First-principles data

We ran DFT-PBE on 2H-GeSi and found that its energy per atom referenced to the P21 structure is 19.76 meV per atom.